r²SCAN gives Mn2CsP2 [I4/mmm] a L* value of 61, a CIELAB red-green coordinate a* of 11, a b* of 5 and a C*_ab of 12.
r²SCAN predicts that Al3Ho [R-3m] has a L* value of 82, a CIELAB red-green coordinate a* of 0.00, a b* of -3 and a C*_ab of 3.
r²SCAN gives Ca2Zn12Ga5 [R-3m] a L* value of 89, a CIELAB red-green coordinate a* of 1, a b* of -2 and a C*_ab of 2.
r²SCAN predicts that Ga5PtPdBa [Imm2] has a L* value of 84, a CIELAB red-green coordinate a* of 0.00, a b* of 7 and a C*_ab of 7.
r²SCAN predicts that Cu3Pd5 [Cmmm] has a L* value of 84, a CIELAB red-green coordinate a* of 1, a b* of 4 and a C*_ab of 4.
r²SCAN predicts that ScPSe [P4/nmm] has a L* value of 70, a CIELAB red-green coordinate a* of 4, a b* of -5 and a C*_ab of 6.
r²SCAN gives Pt3Pd2Ir [C2/m] a L* value of 90, a CIELAB red-green coordinate a* of 0.00, a b* of 3 and a C*_ab of 3.
r²SCAN predicts that BaPdZn2 [Cmcm] has a L* value of 80, a CIELAB red-green coordinate a* of -2, a b* of 10 and a C*_ab of 11.
r²SCAN predicts that Ti4Ag3LaO12 [Im-3] has a L* value of 59, a CIELAB red-green coordinate a* of 3, a b* of 5 and a C*_ab of 6.
r²SCAN gives InPt8Sr3 [R3m] a L* value of 79, a CIELAB red-green coordinate a* of 1, a b* of 3 and a C*_ab of 3.
r²SCAN gives SnPtLu [P-62m] a L* value of 76, a CIELAB red-green coordinate a* of 0.00, a b* of 8 and a C*_ab of 8.
r²SCAN gives VZnAl2 [P4/mmm] a L* value of 75, a CIELAB red-green coordinate a* of 3, a b* of 2 and a C*_ab of 4.